Computed values

With PET-OMAD-S (machine-learned potential), we obtain for L12 Ni3Sn (space group Pm-3m) a lowest optical phonon at the zone centre (negative if imaginary) of 146.8 cm⁻¹.